Simulation summary

crystal; symmetry; functional; reflectance at 450 nm [%]; reflectance at 550 nm [%]; reflectance at 633 nm [%]; reflectance at 650 nm [%]
Nb2O3; C2/c; r²SCAN; 37; 37; 36; 35
Ir2InGa2; I4/mmm; r²SCAN; 48; 47; 54; 56
La2AuZn3; Pmm2; r²SCAN; 51; 63; 63; 64
BaSr2Pd2; Cmc21; r2SCAN+rVV10; 41; 45; 46; 48
YIr3Cu2; P6/mmm; r²SCAN; 57; 64; 69; 69
Nb2Rh9Zn; P4/mmm; r²SCAN; 67; 64; 65; 65
ScCu4Al; F-43m; r²SCAN; 58; 69; 75; 75
Ca2Au5Ga4; Fmmm; r²SCAN; 50; 62; 68; 69
MoNiSi; P21/m; r²SCAN; 46; 53; 54; 54
Zn5GaAl2; Immm; r²SCAN; 90; 90; 90; 90
HfZrBiP; P-6m2; r²SCAN; 44; 46; 47; 47
Ti5H6; Immm; r²SCAN; 49; 49; 51; 51
YNi2Al3; Cmcm; r²SCAN; 47; 45; 47; 47
YPd2Cu2Ag; Imm2; r²SCAN; 59; 59; 60; 60
PdCuP; F-43m; r²SCAN; 14; 60; 88; 90
Ni20Zn3B6; Fm-3m; r²SCAN; 45; 59; 63; 64